{"compound": "oxygen vacancy point defect in non-crystalline InGaZnO4", "system": "sample #2, 168 atoms", "method": "r²SCAN", "remark": "a learned potential made the glass; not checked against measurements", "⟨E⟩ over all locally relaxed O sites minus E of the most stable configuration found, charge state +2 [eV]": 1.67, "energy standard deviation over every O site, q = +2, local relaxation only [eV]": 0.73}
{"compound": "H interstitial in 2:2:1 (In:Ga:Zn) amorphous In-Ga-Zn oxide", "system": "sample #6, 168 atoms", "method": "r²SCAN", "remark": "a learned potential made the glass; not checked against measurements", "site-averaged energy over all O sites above the lowest-energy form found, q = +1 [eV]": 0.91, "σE over all O sites, q = +1 [eV]": 0.37}